Calculated properties

Formula  Space group  System  Functional  Remark  Electronic density of states near the Fermi level (within about 0.4 eV) [states/eV per atom]
monoclinic SnGe11  No. 6  P at the Ge position (site 1 of 11), 1 of 44 replaced  DFT (r2SCAN)  doubtful  0.103